Simulation summary

ZrPtSn [F-43m], (110) surface
functional: DFT (r2SCAN)
surface formation energy: 1.92 J/m2

YIrSi [Pnma], (201) surface
functional: DFT (r2SCAN)
surface formation energy: 1.60 J/m2

GdMgSn(112) surface [I4/mmm]
functional: DFT (r2SCAN)
surface formation energy: 0.87 J/m2

YReFe11 [Imm2], (112) surface
functional: DFT (r2SCAN)
surface formation energy: 2.34 J/m2

Zr2IrAl3(11-20) surface [R-3m]
functional: DFT (r2SCAN)
surface formation energy: 2.03 J/m2

Hg2GeSe4(101) surface [I-4]
functional: r2SCAN+rVV10
remark: may be polar
surface formation energy: 0.50 J/m2

CNS2F5(101) surface [P-1]
functional: r2SCAN+rVV10
surface formation energy: 0.10 J/m2

Hf6RuGa2 [P-62m], (20-21) surface
functional: DFT (r2SCAN)
surface formation energy: 1.99 J/m2

In2SnTe(102) surface [I-42d]
functional: DFT (r2SCAN)
surface formation energy: 0.42 J/m2

Li4ZrNbTe2O12(1-10) surface [P1]
functional: DFT (r2SCAN)
remark: perhaps lowered by a distortion
surface formation energy: 0.73 J/m2

Ga8As7P(100) surface [F-43m]
functional: DFT (r2SCAN)
surface formation energy: 1.00 J/m2

Zr2Fe3Si(11-21) surface [P63/mmc]
functional: DFT (r2SCAN)
surface formation energy: 2.42 J/m2

magnesiocoulsonite (MgV2O4), (311) surface plane
functional: DFT (r2SCAN)
remark: may be polar
surface formation energy: 1.65 J/m2

CaAs2O6(10-11) surface [P-31m]
functional: DFT (r2SCAN)
surface formation energy: 0.86 J/m2

Mg2CoCr3S8 [R-3m], (01-12) surface
functional: DFT (r2SCAN)
remark: may be polar
surface formation energy: 0.86 J/m2

V3O7(OH) [P21/m], (10-2) surface plane
functional: r2SCAN+rVV10
surface formation energy: 0.30 J/m2

RbKS(001) surface [Pnma]
functional: DFT (r2SCAN)
surface formation energy: 0.29 J/m2

SrCaMgP2(010) surface [Cmc21]
functional: DFT (r2SCAN)
surface formation energy: 0.94 J/m2

KTlSe3(010) surface [Cmc21]
functional: DFT (r2SCAN)
surface formation energy: 0.20 J/m2

Cu2ZnCl4(101) surface [I-42m]
functional: DFT (r2SCAN)
surface formation energy: 0.13 J/m2

Sn4S5(20-1) surface [C2/m]
functional: DFT (r2SCAN)
surface formation energy: 0.10 J/m2

Ta2CoB2(210) surface [P4/mbm]
functional: DFT (r2SCAN)
surface formation energy: 3.35 J/m2

BaCd4Ge3(101) surface [P4/mmm]
functional: DFT (r2SCAN)
surface formation energy: 0.62 J/m2

W7Mo [R-3m], (01-15) surface
functional: DFT (r2SCAN)
surface formation energy: 3.81 J/m2